Calculated properties

Calculations on Mg on Si's site next to Sn on Si's site in alpha-quartz SiO2 [P3221] (charge -1, spin 1/2, about C1 symmetry, nucleus: Si with 4 O at 1.60 to 1.62 Å, 4.62 Å from the atom with the most spin) with HSE06 (remark: HSE06, which gave the structure, may spread the hole too far; the isotropic part lacks core polarization) yield a smallest-magnitude principal value of the ²⁹Si hyperfine tensor of 0.79 MHz, a ²⁹Si A-tensor principal component of second-largest magnitude of 1.01 MHz and a ²⁹Si principal hyperfine coupling constant of largest magnitude of 1.03 MHz.
With HSE06, we obtain for a vanadium atom occupying a Si lattice site paired with the F interstitial in 4H-SiC (4H polytype, charge +1, spin 1/2, on the quasi-cubic site of Si, about C1 symmetry, nucleus: Si with 4 C at 1.87 to 1.89 Å, 3.22 Å from the atom with the most spin) (remark: the isotropic part lacks core polarization) a smallest-magnitude principal value of the ²⁹Si hyperfine tensor of -8.95 MHz, a ²⁹Si A-tensor principal component of second-largest magnitude of -9.40 MHz and a ²⁹Si principal hyperfine coupling constant of largest magnitude of -10.9 MHz.
With HSE06, we obtain for the Ag–H complex (Ag$_\text{Si}$–H$_\text{i}$) in diamond cubic Si (charge 0, spin 1, about C3v symmetry, nucleus: Si with 4 Si at 2.34 to 2.36 Å, 3.71 Å from the atom with the most spin, mean of 9 alike) (remark: not fully relaxed; the isotropic part lacks core polarization) a smallest-magnitude principal value of the ²⁹Si hyperfine tensor of -7.47 MHz, a ²⁹Si A-tensor principal component of second-largest magnitude of -7.77 MHz and a ²⁹Si principal hyperfine coupling constant of largest magnitude of -13.5 MHz.